DFT results

crystal & space group & functional & mean distance from Rb to its 2 nearest neighbours [Å] \\
\hline
Cs₃RbNi₂Bi₄ & Amm2 & r²SCAN & 3.294 \\
CsRb₃Ni₂Bi₄ & Amm2 & r²SCAN & 3.456 \\
Rb2In2As2O & C2/m & r²SCAN & 3.088 \\